Calculated properties

Calculations on C6Ge5W [C222] (at 3 GPa) with r2SCAN (remark: without LO-TO splitting) yield a highest Γ-point phonon frequency of 782 cm⁻¹.
Calculations on Hg2Te3Zn [I-4m2] with PET-MAD-S 1.6 (machine-learned potential) (remark: without LO-TO splitting) yield a highest Γ-point phonon frequency of 172 cm⁻¹.
Calculations on CdI6Sr2 [P-31m] (at 3 GPa) with LDA (remark: without LO-TO splitting) yield a highest Γ-point phonon frequency of 171 cm⁻¹.
Calculations on MoSeTe [P-3m1] with r2SCAN+rVV10 (remark: without LO-TO splitting) yield a highest Γ-point phonon frequency of 294 cm⁻¹.
Calculations on EuP2O4I [P4/mmm] with PBEsol (remark: without LO-TO splitting) yield a highest Γ-point phonon frequency of 497 cm⁻¹.
With AM05, we obtain for Cd2GeO4 [I-42m] (remark: without LO-TO splitting) a highest Γ-point phonon frequency of 690 cm⁻¹.
With HSEsol+SOC, we obtain for FSSr [C2/m] (remark: without LO-TO splitting) a highest Γ-point phonon frequency of 534 cm⁻¹.
Calculations on CdHgS2 [P-4m2] (at 2 GPa) with r2SCAN (remark: without LO-TO splitting) yield a highest Γ-point phonon frequency of 293 cm⁻¹.
With PBEsol, we obtain for HfMgPt4Zn2 [P4/mmm] (remark: without LO-TO splitting) a highest Γ-point phonon frequency of 303 cm⁻¹.
With r2SCAN, we obtain for LaNRh2Si2 [I4/mmm] (+1.5% biaxial strain in the (100) plane) (remark: without LO-TO splitting) a highest Γ-point phonon frequency of 910 cm⁻¹.
Calculations on AlAs4Ga2In [Amm2] (-3% uniaxial strain along [100], other dimensions held) with PBEsol (remark: without LO-TO splitting) yield a highest Γ-point phonon frequency of 363 cm⁻¹.
Calculations on Br2CaSr [R-3m] with BLYP (remark: doubtful: it relaxed to a cell whose proportions differ from the given one's by over 8%; without LO-TO splitting) yield a highest Γ-point phonon frequency of 170 cm⁻¹.
Calculations on GeO4Sn [P2/c] with PBEsol (remark: without LO-TO splitting) yield a highest Γ-point phonon frequency of 756 cm⁻¹.
Calculations on AsBaMn [P4/nmm] with SevenNet-0 (machine-learned potential) (remark: doubtful: it relaxed to a cell whose proportions differ from the given one's by over 8%; without LO-TO splitting) yield a highest Γ-point phonon frequency of 156 cm⁻¹.
Calculations on CdSe7Y4 [Cm] with PBEsol (remark: without LO-TO splitting) yield a highest Γ-point phonon frequency of 222 cm⁻¹.
Calculations on BaO6SnTe [P-6c2] with r2SCAN (remark: without LO-TO splitting) yield a highest Γ-point phonon frequency of 691 cm⁻¹.
With PBEsol, we obtain for CGe3Sn2 [P3m1] (remark: without LO-TO splitting) a highest Γ-point phonon frequency of 584 cm⁻¹.
With r2SCAN, we obtain for Cs2Na2SeTe [P4mm] (remark: without LO-TO splitting) a highest Γ-point phonon frequency of 180 cm⁻¹.
With PET-OMat-S (machine-learned potential), we obtain for CuNiO2 [C2/m] (remark: without LO-TO splitting) a highest Γ-point phonon frequency of 536 cm⁻¹.
Calculations on Ga2SbSe4 [I4/m] (on the lattice of Ga2SbS4) with PBEsol (remark: without LO-TO splitting) yield a highest Γ-point phonon frequency of 289 cm⁻¹.
With PBEsol, we obtain for K2OSe5Sn2 [P1] (remark: doubtful: it relaxed to a cell whose proportions differ from the given one's by over 8%; without LO-TO splitting) a highest Γ-point phonon frequency of 532 cm⁻¹.
With HISS, we obtain for AgEuSn3 [I4mm] (remark: without LO-TO splitting) a highest Γ-point phonon frequency of 181 cm⁻¹.
Calculations on As3Ga2In4P3 [P3m1] (at 4 GPa) with r2SCAN (remark: without LO-TO splitting) yield a highest Γ-point phonon frequency of 387 cm⁻¹.
With HSEsol, we obtain for Mo3Nb2 [R-3m] (remark: without LO-TO splitting) a highest Γ-point phonon frequency of 260 cm⁻¹.